{"formula": "BAlSb2", "sg": "R3m, No. 160", "case": "(0001) in-plane biaxial strain of -0.5%", "xc": "r2SCAN meta-GGA", "theoretical band gap [eV]": 0.00}
{"formula": "indium(II) selenide (InSe)", "case": "atomically thin sheet", "xc": "DFT (PBEsol)", "theoretical min. direct gap [eV]": 1.472}
{"formula": "ZrVN2", "sg": "P4/mmm", "xc": "DFT-LDA", "remark": "doubtful", "max. atomic spin moment ms [Bohr magnetons]": 0.000}
{"formula": "NiPt2Co", "sg": "Cm, No. 8", "xc": "LDA (VWN)", "magnetic moment [Bohr magnetons per atom]": 0.77}